First-principles data

Q: What does LDA on r²SCAN+rVV10 geometries give for an isolated slab with 8 metal-atom layers built from bulk P42/nmc ZrO2 in the (112) orientation (indexed in a 3.6 × 3.6 × 5.2 Å basis, double-sided HF adsorption, 1 per side per 37 Å² cell) (remark: not checked against measurements)?
A: The energy of the crystal that it was cut from relative to the bulk monoclinic (P21/c) phase is 54.7 meV per cation.

Task: estimate the LDA on r²SCAN+rVV10 geometries result for a free-standing (100) film of 8 cation layers cut from tetragonal (P42/nmc) HfO2 (indexed on a 3.6 × 3.6 × 5.2 Å cell, with 1 × (3 O replaced by 2 N) on each face per 37 Å² cell) (remark: not checked against measurements).
Answer: energy of the crystal that it was cut from relative to the bulk monoclinic (P21/c) phase 114.6 meV per cation

Task: estimate the one-shot HSE06 on r²SCAN+rVV10 orbitals and geometries result for a free-standing (001) film of 2 cation layers cut from monoclinic (P21/c) Hf0.5Zr0.5O2 (Hf and Zr in alternate planes, in-plane lattice relaxed, with areas as cut, bare) (remark: not checked against measurements).
Answer: energy of the crystal that it was cut from relative to the bulk monoclinic (P21/c) phase 0.1 meV per cation